According to r²SCAN+rVV10, the reaction Si-CH3 + H2 → Si-H + CH4 of one molecule with one Si-CH3 bond in hydrogenated amorphous silicon carbonitride (SiCN:H) with 39% H (modelled as Si36N22C28H54) (at one 1.85 Å bond picked for a low product, with the attacked Si bonded to 2 N and 2 C, and the leaving C to 3 H and 1 Si at angles of 108°, 110° and 114° to the bond) (remark: the glass is a bond-switching model) has a zero-point correction to the energy of the molecule beside the bond before it reacts (relative to the free gas and the empty glass) of 0.06 eV and a zero-point correction to the reaction energy (from the free gas and the empty glass, with the by-product removed to the gas) of 0.15 eV.
At the r²SCAN+rVV10 level, the reaction Si-O + H2O → Si-OH + H-O of one molecule with one Si-O bond in organosilicate glass (SiCOH) with two methyl groups to three Si (modelled as Si27C18O45H54) (at one 1.63 Å bond picked as typical, with the attacked Si bonded to 3 O and 1 C, and the leaving O to 2 Si at an angle of 145° to the bond) (remark: the glass is a bond-switching model) shows a zero-point correction to the energy of the molecule beside the bond before it reacts (relative to the free gas and the empty glass) of 0.08 eV, a zero-point correction to the transition-state energy (relative to the free gas and the empty glass) of 0.00 eV and a zero-point correction to the reaction energy (from the free gas and the empty glass) of 0.10 eV.